Relaxed structures from a DFT study of an ordered monolayer of the phosphonic acid C11H26NO3P (R-PO(OH)2 → RPO3H* + ½ H2, R = 11-aminoundecyl) on bare Ag(111)

They can include metastable forms, forms that only their symmetry keeps from distorting, and reference structures, such as a clean host or a free molecule. Many lattices were held, and may come from another functional. Learned potentials proposed many of the starting structures, and made any amorphous part.

A slab (12 Ag, 11 C, 25 H, 1 N, 3 O and 1 P atoms), relaxed in rev-vdW-DF2 with the first 6 atoms held:
53
Lattice="-4.3238 2.4964 0 0 -4.9927 0 0 0 42" pbc="T T F"
Ag 0 -3.328 1
Ag -1.441 -0.832 1
Ag -2.882 1.664 1
Ag -2.883 -1.664 3.354
Ag 0 -1.664 3.354
Ag -1.441 0.832 3.354
Ag -1.449 -2.488 5.723
Ag -2.875 -0.001 5.735
Ag -4.311 2.475 5.748
Ag -4.278 -0.814 8.001
Ag -1.444 -0.85 8.089
Ag -2.894 1.671 8.133
O -1.115 -3.255 9.937
O -1.939 -0.645 10.424
H -3.14 -1.777 10.782
O -3.845 -2.498 10.888
P -1.046 0.513 10.857
H -0.349 -2.116 12.418
C -1.446 -3.978 12.544
H -2.466 -3.56 12.497
C -0.459 -2.96 13.124
H -3.782 -0.928 13.21
H -1.49 0.103 13.167
H -1.885 -1.945 14.398
C -0.902 -2.447 14.495
H -4.041 1.864 14.463
C -4.228 1.009 15.141
H -1.072 -3.306 15.174
H -3.251 0.5 15.255
H -1.348 -0.463 16.386
H -3.521 -1.642 16.482
C -0.368 -0.966 16.501
C -3.705 -2.5 17.158
H -0.551 -1.823 17.178
H -2.725 -3.003 17.276
H -0.833 -3.977 18.4
C -4.176 -1.983 18.517
H -3.025 -0.152 18.512
C -3.192 -1.021 19.178
H -0.036 -0.346 19.191
H -2.205 -1.516 19.278
H -0.329 -2.567 20.466
H -2.571 1.356 20.528
C -3.649 -0.53 20.552
H -3.755 -1.399 21.229
C -2.684 0.472 21.182
H -1.682 0.009 21.26
H -4.145 1.356 22.508
C -3.125 0.933 22.565
H -1.254 -3.344 23.054
N -2.223 -3.011 23.072
H -3.183 0.041 23.228
H -2.438 -2.786 24.047

A slab (12 Ag, 11 C, 25 H, 1 N, 3 O and 1 P atoms), relaxed in rev-vdW-DF2 with the first 6 atoms held:
53
Lattice="-4.3238 2.4964 0 0 -4.9927 0 0 0 42" pbc="T T F"
Ag 0 -3.328 1
Ag -1.441 -0.832 1
Ag -2.882 1.664 1
Ag -2.883 -1.664 3.354
Ag 0 -1.664 3.354
Ag -1.441 0.832 3.354
Ag -0.009 -4.982 5.724
Ag -1.433 -2.49 5.734
Ag -2.874 -0.014 5.744
Ag -2.837 -3.314 8
Ag -4.322 -0.797 8.086
Ag -1.444 -0.81 8.132
O -3.903 1.595 9.976
O -0.43 -3.505 10.407
H -1.618 -2.334 10.774
P -3.845 -2.147 10.86
O -2.324 -1.614 10.871
H -0.938 -0.521 12.527
H -3.143 0.523 12.488
C -4.24 2.389 12.563
H -4.28 -1.674 13.159
C -3.261 1.382 13.175
H -2.26 -3.147 13.263
H -0.384 -2.097 14.451
H -2.551 -0.926 14.568
C -3.722 0.897 14.552
C -2.74 -0.058 15.23
H -3.896 1.77 15.211
H -1.76 0.447 15.347
H -4.202 -1.057 16.475
H -2.054 -2.375 16.62
C -3.222 -0.553 16.594
C -2.246 -1.507 17.281
H -3.412 0.316 17.254
H -1.267 -1.002 17.403
H -3.707 -2.518 18.519
C -2.733 -2.004 18.642
H -1.538 -3.81 18.67
C -1.748 -2.947 19.332
H -2.933 -1.137 19.301
H -0.778 -2.428 19.462
H -3.192 0.994 20.551
C -2.235 -3.457 20.69
H -0.989 -0.235 20.72
H -2.471 -2.601 21.35
C -1.228 0.621 21.383
H -0.273 -3.833 21.537
H -2.657 -0.475 22.579
C -1.71 0.091 22.729
H -0.431 -1.526 22.807
N -0.655 -0.703 23.375
H -1.956 0.939 23.392
H -0.975 -1.059 24.279

A slab (12 Ag, 11 C, 25 H, 1 N, 3 O and 1 P atoms), relaxed in rev-vdW-DF2 with the first 6 atoms held:
53
Lattice="-4.3238 2.4964 0 0 -4.9927 0 0 0 42" pbc="T T F"
Ag 0 -3.328 1
Ag -1.441 -0.832 1
Ag -2.882 1.664 1
Ag -2.883 -1.664 3.354
Ag 0 -1.664 3.354
Ag -1.441 0.832 3.354
Ag -1.427 -2.495 5.722
Ag -2.883 -0.008 5.732
Ag -0.022 -0.002 5.749
Ag -2.882 1.607 8.001
Ag -0.007 -3.326 8.087
Ag -1.423 -0.834 8.135
O -2.248 -2.414 9.937
O -3.896 -0.504 10.421
H -4.285 1.105 10.78
P -3.344 -1.857 10.855
O -0.233 -0.421 10.882
H -1.654 -3.649 12.41
C -2.714 -1.765 12.544
H -1.844 -1.088 12.503
C -2.323 -3.13 13.121
H -3.485 -1.277 13.165
H -3.225 1.229 13.214
H -0.719 -2.403 14.378
H -0.668 0.054 14.442
C -1.644 -3.004 14.485
C -1.305 0.646 15.128
H -2.295 -2.427 15.17
H -2.234 0.055 15.254
H -4.003 -1.117 16.353
C -0.606 -4.207 16.479
H -3.947 1.354 16.452
C -0.265 -0.551 17.134
H -1.246 -3.616 17.163
H -1.193 -1.143 17.261
H -2.967 -2.306 18.362
H -2.893 0.176 18.475
C -3.894 2.093 18.487
C -3.555 0.758 19.146
H -0.214 -4.803 19.166
H -0.155 -2.341 19.252
H -1.988 -3.455 20.424
H -1.815 -0.981 20.482
C -2.892 0.905 20.515
C -2.514 -0.434 21.142
H -3.421 -1.062 21.228
H -3.583 1.437 21.195
C -1.882 -0.292 22.521
H -1.001 0.374 22.459
H -2.204 -2.272 22.999
N -1.429 -1.603 23.017
H -2.616 0.206 23.192
H -1.118 -1.538 23.99

A slab (28 Ag, 22 C, 50 H, 2 N, 6 O and 2 P atoms), relaxed in rev-vdW-DF2 with the first 14 atoms held:
110
Lattice="-10.089 -2.4964 0 0 -4.9927 0 0 0 42" pbc="T T F"
Ag -7.206 -5.825 1
Ag -4.324 -5.825 1
Ag -8.648 -3.328 1
Ag -5.765 -3.328 1
Ag -2.882 -3.328 1
Ag 0 -3.328 1
Ag -1.441 -0.832 1
Ag -8.648 -6.657 3.354
Ag -7.206 -4.161 3.354
Ag -4.324 -4.161 3.354
Ag -1.441 -4.161 3.354
Ag -5.765 -1.664 3.354
Ag -2.883 -1.664 3.354
Ag 0 -1.664 3.354
Ag -8.68 -5 5.735
Ag -5.793 -4.999 5.704
Ag -2.902 -5.001 5.748
Ag -7.248 -2.499 5.7
Ag -4.353 -2.494 5.719
Ag -1.47 -2.507 5.725
Ag -0.025 -0.023 5.754
Ag -7.276 -5.85 8.039
Ag -5.792 -3.285 7.988
Ag -4.337 -5.791 8.084
Ag -8.705 -3.35 8.125
Ag -2.928 -3.317 8.056
Ag -0.03 -3.341 8.091
Ag -1.461 -0.828 8.098
O -5.762 -5.488 9.905
O -7.218 -3.372 9.975
O -3.194 -2.915 10.337
O -1.378 -1.064 10.444
P -6.415 -4.406 10.793
H -1.052 -4.445 10.788
O -0.746 -3.479 10.817
P -1.916 -2.383 11.003
H -4.509 -3.338 11.134
H -7.958 -6.051 11.406
O -5.312 -3.671 11.667
H -9.093 -3.802 11.885
C -7.481 -5.238 11.984
H -3.28 -5.328 12.466
H -6.814 -5.719 12.721
C -8.547 -4.372 12.66
C -2.201 -2.201 12.776
H -4.314 -1.698 12.89
H -9.286 -5.058 13.112
C -3.34 -1.228 13.115
H -2.388 -3.202 13.206
H -1.249 -1.838 13.2
H -7.329 -2.697 13.315
H -9.784 -7.131 13.622
C -8.046 -3.418 13.743
H -4.521 -4.033 14.278
C -9.218 -2.688 14.402
H -7.483 -3.983 14.511
C -3.285 -5.789 14.581
H -2.322 -5.272 14.767
H -9.921 -3.442 14.808
H -5.392 -5.425 14.926
C -4.434 -4.871 14.997
H -8.158 -5.938 15.145
H -3.276 -1.694 15.232
H -0.56 -3.04 15.395
C -8.84 -6.721 15.529
H -5.516 -2.583 16.115
C -10.066 -6.071 16.172
H -8.267 -2.274 16.302
C -4.261 -4.321 16.413
H -3.301 -3.77 16.472
H -0.649 -4.37 16.552
H -6.352 -3.961 16.842
H -9.073 -4.305 16.94
C -5.396 -3.399 16.856
H -4.169 -5.162 17.128
H -1.475 -1.454 17.182
C -9.738 -5.109 17.312
H -6.455 -6.071 17.936
C -0.891 -1.992 17.955
H -9.156 -5.645 18.086
C -5.178 -2.798 18.244
H -1.553 -2.797 18.328
H -4.228 -2.229 18.253
H -9.99 -2.728 18.734
H -7.27 -2.457 18.682
C -6.32 -1.885 18.684
H -2.389 -4.855 18.998
H -5.042 -3.608 18.986
C -0.564 -1.039 19.105
H -7.398 -4.549 19.718
C -1.805 -5.415 19.752
H -10.073 -4.078 19.876
C -6.11 -6.251 20.063
H -5.167 -5.671 20.058
H -2.461 -1.235 20.123
H -8.218 -5.914 20.483
C -7.269 -5.345 20.478
H -0.778 -3.684 20.545
H -5.968 -2.059 20.815
C -1.453 -4.481 20.906
N -2.66 -3.829 21.442
H -8.308 -3.078 21.489
H -0.885 -5.057 21.667
C -7.08 -4.696 21.844
H -3.307 -4.538 21.8
H -6.107 -4.157 21.853
N -8.23 -3.84 22.169
H -2.418 -3.228 22.233
H -7.015 -5.483 22.618
H -8.119 -3.403 23.086

A slab (28 Ag, 22 C, 50 H, 2 N, 6 O and 2 P atoms), relaxed in rev-vdW-DF2 with the first 14 atoms held:
110
Lattice="-10.089 -2.4964 0 0 -4.9927 0 0 0 42" pbc="T T F"
Ag -7.206 -5.825 1
Ag -4.324 -5.825 1
Ag -8.648 -3.328 1
Ag -5.765 -3.328 1
Ag -2.882 -3.328 1
Ag 0 -3.328 1
Ag -1.441 -0.832 1
Ag -8.648 -6.657 3.354
Ag -7.206 -4.161 3.354
Ag -4.324 -4.161 3.354
Ag -1.441 -4.161 3.354
Ag -5.765 -1.664 3.354
Ag -2.883 -1.664 3.354
Ag 0 -1.664 3.354
Ag -8.662 -5.012 5.731
Ag -2.923 -5.012 5.717
Ag -7.231 -2.518 5.733
Ag -4.365 -2.49 5.732
Ag -1.461 -2.506 5.704
Ag -0.013 -0.015 5.707
Ag -5.786 -5.007 5.771
Ag -2.905 -3.309 7.975
Ag -1.45 -0.876 8.016
Ag -7.264 -5.86 8.086
Ag -4.373 -5.828 8.148
Ag -8.7 -3.375 8.083
Ag -5.806 -3.354 8.085
Ag -0.034 -3.369 8.069
O -1.414 -5.091 10.111
O -3.095 -3.238 10.333
O -7.568 -6.151 10.394
O -3.962 -5.638 10.415
O -5.76 -3.033 10.396
H -4.059 -2.979 10.495
O -8.238 -3.576 10.638
H -7.941 -4.545 10.682
P -2.761 -4.778 10.761
P -7.075 -2.495 10.954
H -1.327 -2.821 12.146
C -2.486 -4.617 12.539
H -0.355 -4.221 12.59
H -5.892 -5.503 12.687
C -1.294 -3.69 12.83
C -7.001 -2.374 12.761
H -3.416 -4.205 12.969
H -4.899 -1.916 13.036
H -2.341 -0.628 12.975
H -7.99 -2 13.083
H -6.896 -3.396 13.171
C -5.879 -1.455 13.262
H -0.146 -1.393 13.836
C -1.28 -3.187 14.271
H -9.251 -5.241 14.404
H -2.241 -2.674 14.483
H -4.881 -4.297 14.63
C -0.129 -2.226 14.566
C -5.988 -6.145 14.76
H -6.973 -5.682 14.968
H -1.239 -4.042 14.974
H -3.894 -5.694 15.071
C -4.878 -5.215 15.251
H -5.971 -2.097 15.339
H -9.138 -2.356 15.612
C -0.178 -1.671 15.989
H -1.149 -1.157 16.144
H -8.157 -3.714 16.175
C -9.13 -3.204 16.325
H -3.854 -2.979 16.46
C -4.975 -4.809 16.721
H -0.17 -2.511 16.71
H -5.952 -4.321 16.907
H -2.871 -4.359 16.955
C -3.847 -3.861 17.131
H -8.106 -5.832 17.438
H -4.96 -5.712 17.362
C -9.212 -2.672 17.755
H -0.099 -4.661 17.9
H -7.107 -2.203 17.954
C -8.085 -6.702 18.124
H -2.803 -1.559 18.235
H -9.214 -3.525 18.461
C -3.91 -3.383 18.581
H -1.801 -2.921 18.744
H -4.883 -2.89 18.771
C -2.773 -2.423 18.93
H -7.147 -4.32 19.262
H -3.877 -4.26 19.258
C -8.162 -6.217 19.571
H -6.084 -5.655 19.742
H -9.161 -5.773 19.758
C -7.077 -5.202 19.925
H -1.739 -5.055 19.962
H -8.068 -2.094 20.248
C -2.803 -1.913 20.371
H -0.706 -1.415 20.464
H -3.784 -1.438 20.573
C -1.677 -0.92 20.658
H -2.713 -2.768 21.066
H -5.241 -3.945 21.326
C -7.147 -4.737 21.374
H -8.159 -4.341 21.585
N -6.179 -3.653 21.617
H -9.836 -7.178 21.948
H -7.003 -5.619 22.033
C -1.681 -5.387 22.088
H -2.668 -4.939 22.314
N -0.663 -4.336 22.252
H -6.121 -3.431 22.614
H -1.553 -1.253 22.78
H -0.568 -4.069 23.234

A slab (28 Ag, 22 C, 50 H, 2 N, 6 O and 2 P atoms), relaxed in rev-vdW-DF2 with the first 14 atoms held:
110
Lattice="-10.089 -2.4964 0 0 -4.9927 0 0 0 42" pbc="T T F"
Ag -7.206 -5.825 1
Ag -4.324 -5.825 1
Ag -8.648 -3.328 1
Ag -5.765 -3.328 1
Ag -2.882 -3.328 1
Ag 0 -3.328 1
Ag -1.441 -0.832 1
Ag -8.648 -6.657 3.354
Ag -7.206 -4.161 3.354
Ag -4.324 -4.161 3.354
Ag -1.441 -4.161 3.354
Ag -5.765 -1.664 3.354
Ag -2.883 -1.664 3.354
Ag 0 -1.664 3.354
Ag -8.664 -5.012 5.733
Ag -2.925 -5.013 5.717
Ag -7.233 -2.518 5.735
Ag -4.368 -2.49 5.733
Ag -1.462 -2.506 5.703
Ag -0.015 -0.015 5.708
Ag -5.788 -5.007 5.772
Ag -2.907 -3.309 7.974
Ag -1.453 -0.876 8.016
Ag -7.266 -5.861 8.09
Ag -8.702 -3.376 8.087
Ag -5.809 -3.355 8.087
Ag -0.037 -3.369 8.071
Ag -4.376 -5.828 8.152
O -1.416 -5.09 10.111
O -3.101 -3.239 10.33
O -7.574 -6.158 10.4
O -3.963 -5.638 10.424
O -5.765 -3.038 10.399
H -4.065 -2.982 10.493
H -7.943 -4.551 10.692
O -8.241 -3.583 10.652
P -2.762 -4.777 10.763
P -7.078 -2.5 10.96
H -1.332 -2.802 12.129
C -2.479 -4.602 12.539
H -0.349 -4.196 12.573
H -5.891 -5.499 12.675
C -1.289 -3.668 12.816
C -6.995 -2.373 12.766
H -3.408 -4.189 12.969
H -4.894 -1.907 13.034
H -2.329 -0.609 12.983
H -7.984 -2.001 13.091
H -6.884 -3.392 13.181
C -5.875 -6.44 13.257
H -0.139 -1.365 13.813
C -1.27 -3.16 14.256
H -9.241 -5.209 14.384
H -2.23 -2.648 14.471
C -0.119 -2.196 14.546
H -4.871 -4.28 14.611
C -5.982 -6.125 14.753
H -6.966 -5.658 14.958
H -1.224 -4.013 14.961
H -3.887 -5.676 15.061
C -4.87 -5.194 15.237
H -5.968 -2.073 15.339
H -9.123 -2.328 15.589
C -0.17 -1.637 15.967
H -1.14 -1.121 16.118
H -8.149 -3.686 16.161
C -9.121 -3.173 16.305
H -3.844 -2.949 16.433
C -4.967 -4.777 16.704
H -0.166 -2.476 16.69
H -5.944 -4.287 16.886
H -2.863 -4.327 16.939
C -3.838 -3.828 17.109
H -8.097 -5.798 17.413
H -4.955 -5.675 17.352
C -9.208 -2.635 17.733
H -0.094 -4.622 17.871
H -7.103 -2.169 17.937
C -8.08 -6.666 18.102
H -2.794 -1.52 18.208
H -9.214 -3.486 18.442
C -3.905 -3.341 18.556
H -1.796 -2.881 18.73
H -4.879 -2.845 18.74
C -2.769 -2.38 18.907
H -7.136 -4.283 19.237
H -3.877 -4.213 19.239
C -8.161 -6.175 19.548
H -9.158 -5.726 19.729
H -6.079 -5.623 19.721
C -7.071 -5.164 19.902
H -1.738 -5.009 19.942
H -8.074 -2.051 20.228
C -2.81 -1.863 20.345
H -3.793 -1.387 20.535
H -0.714 -1.368 20.463
C -1.687 -0.871 20.642
H -2.729 -2.717 21.044
H -5.23 -3.915 21.311
C -7.14 -4.696 21.351
H -8.152 -4.296 21.559
N -6.169 -3.616 21.593
H -9.867 -7.122 21.955
H -7 -5.579 22.011
C -1.712 -5.334 22.07
N -0.698 -4.281 22.246
H -2.703 -4.887 22.281
H -6.116 -3.389 22.589
H -1.591 -1.198 22.767
H -0.615 -4.014 23.23

A slab (28 Ag, 22 C, 50 H, 2 N, 6 O and 2 P atoms), relaxed in rev-vdW-DF2 with the first 14 atoms held:
110
Lattice="-10.089 -2.4964 0 0 -4.9927 0 0 0 42" pbc="T T F"
Ag -7.206 -5.825 1
Ag -4.324 -5.825 1
Ag -8.648 -3.328 1
Ag -5.765 -3.328 1
Ag -2.882 -3.328 1
Ag 0 -3.328 1
Ag -1.441 -0.832 1
Ag -8.648 -6.657 3.354
Ag -7.206 -4.161 3.354
Ag -4.324 -4.161 3.354
Ag -1.441 -4.161 3.354
Ag -5.765 -1.664 3.354
Ag -2.883 -1.664 3.354
Ag 0 -1.664 3.354
Ag -8.666 -4.992 5.747
Ag -5.789 -5 5.745
Ag -2.926 -5.003 5.692
Ag -4.365 -2.515 5.733
Ag -1.471 -2.516 5.695
Ag -0.004 -0.011 5.699
Ag -7.238 -2.511 5.765
Ag -1.489 -0.893 7.946
Ag -10.065 -5.793 8.026
Ag -7.226 -5.839 8.111
Ag -4.349 -5.827 8.057
Ag -5.814 -3.353 8.118
Ag -2.949 -3.332 8.058
Ag -8.669 -3.327 8.16
O -1.321 -4.265 9.691
O -9.491 -3.38 10.306
O -3.917 -1.366 10.297
O -5.731 -3.217 10.471
P -0.551 -5.016 10.822
H -6.058 -4.827 10.838
O -6.349 -5.797 10.877
P -5.178 -1.898 11.008
H -2.478 -1.085 11.076
H -9.49 -5.548 11.332
O -1.629 -0.904 11.602
C -10.054 -6.259 11.965
H -0.852 -3.203 12.314
H -3.793 -5.121 12.676
H -3.94 -2.818 12.771
H -8.336 -2.317 12.766
C -4.759 -2.076 12.756
C -9.18 -6.702 13.14
H -8.077 -4.857 13.141
H -5.615 -2.533 13.282
C -4.298 -5.76 13.421
H -9.756 -7.343 13.835
H -5.177 -5.192 13.776
C -8.652 -5.464 13.868
H -9.511 -4.831 14.172
H -2.488 -1.641 14.19
H -2.24 -4.155 14.37
C -3.321 -1.02 14.571
H -6.926 -6.384 14.8
H -6.736 -3.86 14.945
C -7.781 -5.744 15.089
C -2.744 -4.732 15.171
H -3.816 -1.615 15.363
H -3.565 -4.088 15.544
C -7.257 -4.455 15.722
H -8.351 -6.324 15.84
H -0.929 -0.646 15.925
H -8.115 -3.83 16.042
H -0.65 -3.143 16.137
C -1.752 -4.999 16.303
H -5.455 -5.289 16.579
H -5.304 -2.768 16.681
C -6.312 -4.666 16.902
C -1.167 -3.73 16.921
H -2.251 -0.6 17.095
H -1.992 -3.086 17.284
C -5.792 -3.354 17.485
H -9.457 -7.142 17.709
H -6.825 -5.245 17.693
H -6.648 -2.738 17.824
H -9.193 -4.646 17.949
C -0.201 -4.01 18.071
H -3.95 -4.149 18.293
H -3.83 -1.632 18.393
C -4.808 -3.541 18.639
C -9.723 -5.243 18.716
H -0.715 -4.614 18.844
H -0.465 -2.11 19.074
C -4.294 -2.22 19.208
H -5.29 -4.128 19.444
H -7.943 -6.166 19.527
H -5.153 -1.613 19.557
H -7.749 -3.632 19.748
C -8.779 -5.53 19.882
H -2.304 -5.486 20.039
H -2.424 -2.991 19.994
C -3.283 -2.389 20.341
C -8.226 -4.261 20.526
H -9.31 -6.126 20.647
H -9.058 -3.67 20.945
C -2.759 -1.06 20.871
H -3.616 -5.439 21.229
H -6.385 -5.157 21.208
H -3.747 -2.959 21.172
H -6.321 -2.685 21.525
C -7.214 -4.541 21.629
N -1.717 -1.271 21.883
N -6.754 -3.284 22.234
H -1.296 -0.383 22.168
H -7.683 -5.154 22.418
H -2.11 -1.7 22.724
H -6.047 -3.455 22.952

A slab (16 Ag, 11 C, 25 H, 1 N, 3 O and 1 P atoms), relaxed in rev-vdW-DF2 with the first 8 atoms held:
57
Lattice="-5.7651 0 0 0 -4.9927 0 0 0 42" pbc="T T F"
Ag -2.882 -3.328 1
Ag 0 -3.328 1
Ag -4.324 -0.832 1
Ag -1.441 -0.832 1
Ag -4.324 -4.161 3.354
Ag -1.441 -4.161 3.354
Ag -2.883 -1.664 3.354
Ag 0 -1.664 3.354
Ag -2.894 -4.987 5.743
Ag -0.004 -4.981 5.73
Ag -4.324 -2.478 5.706
Ag -1.441 -2.474 5.727
Ag -5.759 -3.346 8.015
Ag -2.872 -3.313 8.052
Ag -4.318 -0.82 8.092
Ag -1.478 -0.798 8.08
O -5.015 -2.325 9.982
O -1.111 -0.564 10.384
H -1.246 -3.936 10.854
P -0.398 -1.831 10.881
O -1.507 -2.974 11.029
H -4.582 -4.614 11.897
H -3.456 -0.963 12.113
C -5.52 -1.491 12.531
C -4.355 -0.488 12.548
H -5.221 -2.45 12.991
H -0.607 -1.107 13.12
H -3.042 -3.174 13.407
H -1.973 -4.518 13.783
C -4.081 -0.003 13.974
C -2.91 -4.022 14.106
H -4.998 -4.509 14.364
H -3.91 -0.876 14.633
H -1.721 -1.67 15.025
H -0.642 -3.017 15.401
C -2.749 -3.502 15.536
C -1.586 -2.527 15.713
H -3.69 -3.006 15.849
H -2.622 -4.359 16.227
H -0.404 -0.182 16.586
H -5.094 -1.519 17.006
C -1.435 -2.002 17.141
C -0.274 -1.02 17.299
H -2.379 -1.517 17.458
H -1.292 -2.856 17.831
H -4.862 -3.631 18.122
H -3.791 -4.982 18.545
C -0.122 -0.462 18.713
C -4.728 -4.467 18.834
H -1.069 -4.962 19.014
H -5.726 -1.296 19.422
H -2.64 -3.24 19.876
C -4.561 -3.898 20.237
N -3.515 -2.861 20.251
H -5.508 -3.425 20.559
H -4.367 -4.738 20.938
H -3.317 -2.554 21.205

A slab (16 Ag, 11 C, 25 H, 1 N, 3 O and 1 P atoms), relaxed in rev-vdW-DF2 with the first 8 atoms held:
57
Lattice="-5.7651 0 0 0 -4.9927 0 0 0 42" pbc="T T F"
Ag -2.882 -3.328 1
Ag 0 -3.328 1
Ag -4.324 -0.832 1
Ag -1.441 -0.832 1
Ag -4.324 -4.161 3.354
Ag -1.441 -4.161 3.354
Ag -2.883 -1.664 3.354
Ag 0 -1.664 3.354
Ag -2.883 -4.964 5.725
Ag -0.003 -4.978 5.699
Ag -4.329 -2.493 5.747
Ag -1.447 -2.487 5.732
Ag -1.451 -0.854 8.002
Ag -4.313 -0.817 8.04
Ag -5.751 -3.307 8.075
Ag -2.914 -3.296 8.126
O -0.635 -4.794 9.892
O -2.46 -3.048 10.467
P -1.679 -4.29 10.913
H -2.498 -1.419 10.957
O -2.724 -0.467 11.214
H -5.198 -0.599 12.121
H -0.099 -3.099 12.186
C -0.783 -3.931 12.438
C -5.749 -0.139 12.961
H -1.499 -3.552 13.191
H -0.681 -0.901 13.355
H -4.07 -3.958 13.63
H -3.384 -1.377 13.687
C -4.744 -4.735 14.042
C -3.908 -0.918 14.547
H -5.275 -4.264 14.894
H -4.578 -1.699 14.957
H -2.233 -4.711 15.212
H -1.473 -2.113 15.259
C -2.89 -0.515 15.613
C -2.027 -1.674 16.112
H -2.682 -2.481 16.495
H -3.422 -0.062 16.474
H -5.346 -2.826 16.842
H -0.391 -0.448 16.822
C -1.036 -1.264 17.202
C -0.157 -2.414 17.695
H -0.802 -3.242 18.047
H -1.596 -0.84 18.059
H -3.475 -3.537 18.4
H -4.326 -1.167 18.452
C -4.952 -2.009 18.805
C -4.049 -3.153 19.267
H -4.658 -4.001 19.63
H -5.525 -1.62 19.67
H -1.567 -4.093 19.958
H -2.516 -1.838 20.045
C -3.072 -2.744 20.365
N -2.204 -3.875 20.731
H -3.637 -2.449 21.267
H -1.613 -3.633 21.53

A slab (16 Ag, 11 C, 25 H, 1 N, 3 O and 1 P atoms), relaxed in rev-vdW-DF2 with the first 8 atoms held:
57
Lattice="-5.7651 0 0 0 -4.9927 0 0 0 42" pbc="T T F"
Ag -2.882 -3.328 1
Ag 0 -3.328 1
Ag -4.324 -0.832 1
Ag -1.441 -0.832 1
Ag -4.324 -4.161 3.354
Ag -1.441 -4.161 3.354
Ag -2.883 -1.664 3.354
Ag 0 -1.664 3.354
Ag -5.761 -4.972 5.736
Ag -4.336 -2.473 5.728
Ag -1.444 -2.486 5.722
Ag -2.873 -0.001 5.707
Ag -2.885 -3.288 7.98
Ag -0.005 -3.327 8.096
Ag -4.305 -0.83 8.082
Ag -1.389 -0.85 8.067
O -3.488 -4.342 9.944
O -1.547 -0.933 10.546
O -1.152 -3.472 10.637
H -1.422 -2.489 10.7
P -2.265 -4.612 10.838
H -3.663 -2.505 12.071
H -4.853 -3.781 12.223
C -2.823 -4.456 12.556
C -3.927 -3.391 12.679
H -3.181 -0.447 12.904
H -1.939 -4.201 13.167
H -5.24 -1.148 13.53
H -0.525 -2.494 13.96
C -4.176 -2.948 14.119
C -5.354 -1.98 14.254
H -3.26 -2.466 14.515
H -4.35 -3.831 14.764
H -0.802 -4.612 15.111
H -1.848 -0.965 15.573
C -5.496 -1.415 15.668
C -0.903 -0.449 15.837
H -4.556 -0.897 15.943
H -5.599 -2.247 16.39
H -2.097 -3.076 16.686
H -3.132 -4.432 17.131
C -1.018 -4.866 17.248
C -2.197 -3.907 17.411
H -0.078 -4.335 17.498
H -1.102 -0.697 17.983
H -3.462 -1.581 18.218
H -4.48 -2.953 18.664
C -2.345 -3.333 18.821
C -3.558 -2.41 18.946
H -1.427 -2.781 19.102
H -2.434 -4.165 19.547
H -4.896 -0.221 19.735
C -3.748 -1.826 20.341
N -4.971 -1.009 20.386
H -2.827 -1.276 20.629
H -3.867 -2.65 21.069
H -5.107 -0.605 21.316

A slab (16 Ag, 11 C, 25 H, 1 N, 3 O and 1 P atoms), relaxed in rev-vdW-DF2 with the first 8 atoms held:
57
Lattice="-5.7651 0 0 0 -4.9927 0 0 0 42" pbc="T T F"
Ag -2.882 -3.328 1
Ag 0 -3.328 1
Ag -4.324 -0.832 1
Ag -1.441 -0.832 1
Ag -4.324 -4.161 3.354
Ag -1.441 -4.161 3.354
Ag -2.883 -1.664 3.354
Ag 0 -1.664 3.354
Ag -5.757 -4.977 5.723
Ag -2.876 -4.967 5.719
Ag -4.326 -2.492 5.714
Ag -1.433 -2.481 5.733
Ag -4.335 -0.783 7.988
Ag -2.876 -3.329 8.071
Ag -0.032 -3.329 8.096
Ag -1.428 -0.814 8.063
O -3.515 -1.819 9.889
O -5.361 -3.531 10.468
H -5.464 -0.128 10.847
P -4.629 -2.247 10.869
O -5.733 -1.098 10.983
H -2.311 -3.745 11.754
C -3.858 -2.385 12.491
H -3.304 -1.438 12.612
C -2.896 -3.566 12.675
H -3.487 -4.477 12.869
H -4.654 -2.398 13.254
H -0.516 -4.864 13.372
H -1.291 -2.446 13.565
C -1.94 -3.299 13.841
C -1.075 -4.489 14.251
H -1.728 -0.329 14.578
H -2.526 -2.962 14.72
H -4.464 -0.744 14.993
H -5.208 -3.312 15.055
C -0.103 -4.138 15.38
C -5.006 -0.312 15.857
H -0.678 -3.737 16.239
H -5.659 -1.119 16.241
H -3.319 -4.13 16.528
H -2.634 -1.559 16.577
C -3.993 -4.909 16.934
C -3.159 -1.095 17.436
H -4.517 -4.433 17.786
H -3.827 -1.878 17.845
H -1.462 -4.916 18.099
H -0.78 -2.359 18.081
C -2.127 -0.713 18.498
C -1.284 -1.903 18.954
H -1.95 -2.685 19.369
H -2.647 -0.263 19.367
H -5.312 -0.774 19.565
C -0.218 -1.545 19.983
N -5.165 -2.724 20.307
H -5.749 -3.462 20.712
H -0.712 -1.09 20.873
H -4.447 -2.497 20.999
